Calculated properties

- a single B adatom on bare TaC(100): transition-state theory on rev-vdW-DF2 with r2SCAN+rVV10's prefactor (remark: the same calculation in r2SCAN+rVV10 missed its lab check on barriers) k_hop per path along the easiest direction (T = 25 °C) 9.3e+06 s⁻¹, k_hop per path along the easiest direction (T = 100 °C) 1.1e+08 s⁻¹, k_hop per path along the easiest direction (T = 250 °C) 2e+09 s⁻¹, k_hop per path along the easiest direction (T = 400 °C) 9.6e+09 s⁻¹
- Ge monomer on monolayer MoTe2: transition-state theory on r2SCAN+rVV10 (remark: this method missed its lab check on barriers; functionals disagree on its spin) k_hop per path along the easiest direction (T = 25 °C) 1.7e+09 s⁻¹, k_hop per path along the easiest direction (T = 100 °C) 4.9e+09 s⁻¹